Ti4Co2Ni3 in C2/m, #12 by r²SCAN → distance between the nearest titanium and nickel atoms 2.38 Å, distance between the nearest titanium and cobalt atoms 2.52 Å
lanthanum magnesium titanate in R-3, #148 by r2SCAN with spin–orbit coupling → hole-band spin splitting 0.00 meV, valence-band spin-splitting coefficient α 0.00 eV Å, SOC-induced conduction-band spin splitting 0.00 meV, conduction-band spin-splitting coefficient α 0.00 eV Å
LiBH3 in C2/m, #12 by r²SCAN → heat of formation -0.37 eV atom⁻¹
LaCu2Ge2 in I4/mmm, #139 by r²SCAN → σ_abs/V for a small spherical nanoparticle in water at λ = 400–700 nm 15 μm²/μm³, σ_abs/V for a small spherical nanoparticle in water at λ = 700–1350 nm 7.0 μm²/μm³
β-lithium stannate by r2SCAN with spin–orbit coupling → hole-band spin splitting 0.00 meV, valence-band spin-splitting coefficient α 0.00 eV Å, SOC-induced conduction-band spin splitting 0.00 meV, conduction-band spin-splitting coefficient α 0.00 eV Å
LaFeGeH in P4/nmm, #129 by r²SCAN → distance between the nearest lanthanum and hydrogen atoms 2.46 Å, distance between the nearest iron and germanium atoms 2.48 Å
V7Ga3 in C2/m by r²SCAN → elastic constant C44 51.6 GPa, elastic constant C55 81.4 GPa, elastic constant C66 111 GPa, elastic constant C15 33.4 GPa, elastic constant C25 -9.7 GPa, elastic constant C35 -32.6 GPa
Sr3CrSbO7 in I4mm, #107 by r2SCAN+U → 3d orbital population per Cr atom (occupied states) 4.1, occupied Cr 3d band centre relative to the VBM -2.45 eV, 5s orbital population per Sb atom (occupied states) 0.6, occupied Sb 5s band centre relative to the VBM -10.45 eV, 5p orbital population per Sb atom (occupied states) 1.0, occupied Sb 5p band centre relative to the VBM -7.25 eV